According to r²SCAN, the (31-2) monoclinic AgSbS2 surface in C2/c, No. 15 (top layer 3 S, then S, from the bulk band edges) has an ionization energy of 5.61 eV.
At the HSE level, the (110) ZnV3O8 surface in Iba2, No. 45 (top layer O, then O and 2 O, from the bulk band edges) shows an ionization energy of 7.37 eV.
At the HSE level, the (10-11) Mg3BiSb surface in P3m1, No. 156 (top layer Mg, then Sb, from the bulk band edges) shows an ionization energy of 3.70 eV.
According to HSE, the (210) surface of Sr3NF3 in Pm-3m (ending in SrF2 over Sr2NF, from the bulk band edges) has an ionization energy of 2.80 eV.
At the r²SCAN+U level, the (211) quadruple perovskite YCu3Fe4O12 surface in Im-3, No. 204 (top layer O, then CuFe (out of YCuFe2O2), O, O, O and Cu2Fe2O2, from the bulk band edges) shows an ionization energy of 6.64 eV.
According to r²SCAN, the (10-1) YP5 surface in P21/m, No. 11 (top layer P, then YP2, from the bulk band edges) has an ionization energy of 5.01 eV.
At the HSE level, the (001) surface of SrAgSeF in P4/nmm (ending in half a plane of Ag over Se, from the bulk band edges) shows an ionization energy of 5.70 eV.
According to HSE, the (0001) RbW3Cl9 surface in P-3, No. 147 (top layer Rb, then 6 Cl, from the bulk band edges) has an ionization energy of 5.67 eV.
According to HSE, the (021) Sr4Fe4O11 surface in Cmmm, No. 65 (top layer Sr4O4, then O, from the bulk band edges) has an ionization energy of 3.90 eV.
According to HSE, the (310) facet of Y2VO4(PO4) in I-4m2, No. 119 (top layer O, then O, YVO (out of YVO2) and O, from the bulk band edges) has an ionization energy of 8.80 eV.
According to HSE, the (001) surface of NaMo6Cl13 in P-1 (ending in Cl over Na, from the bulk band edges) has an ionization energy of 6.64 eV.
At the HSE level, the (001) Mg6Ge2Si surface in Immm, No. 71 (top layer Mg2Ge, then Mg2Si, from the bulk band edges) shows an ionization energy of 4.10 eV.
At the HSE level, the (201) SrCu(SeO3)2 surface in C2/c, No. 15 (top layer half a layer of Sr, then SeO, from the bulk band edges) shows an ionization energy of 6.86 eV.
At the HSE level, the (010) PbTi2O6 surface in C2/m, No. 12 (top layer PbTi2O6, then PbTi2O6, from the bulk band edges) shows an ionization energy of 7.85 eV.
According to HSE, the (110) MgCd4S5 surface in I-4, No. 82 (top layer half a layer of S, then Cd, S and Cd, from the bulk band edges) has an ionization energy of 7.37 eV.
According to HSE, the (110) LiZnPO4·H2O surface in Pna21, No. 33 (top layer half a layer of Li2H4, then O, from the bulk band edges) has an ionization energy of 7.99 eV.